Q: What does r²SCAN give for Hf at the Sr position (Hf_Sr) in tetragonal SRO [I4/mcm] (site fraction 1/8) (remark: doubtful)?
A: The substitution energy is -0.2 eV.

Task: estimate the PET-OMat-S (machine-learned potential) result for Pb at the Sr position (Pb_Sr) in tetragonal Ag2SrBaTe2F2 [P4mm] (site fraction 1/4).
Answer: substitution energy 3.6 eV

Task: estimate the DFT-LDA result for O at the N position (O_N) (site 1 of 3) in trigonal WNb3CN3 [P3m1] (site fraction 1/12) (remark: doubtful: it includes the strain energy of another functional's geometry).
Answer: substitution energy -1.5 eV

Q: What does PET-OMAD-S (machine-learned potential) give for As at the Si position (As_Si) (5-fold site) in tetragonal yttrium niobium iridium silicide Y2NbIr4Si3 [P-4m2] (site fraction 1/12)?
A: The substitution energy is 0.8 eV.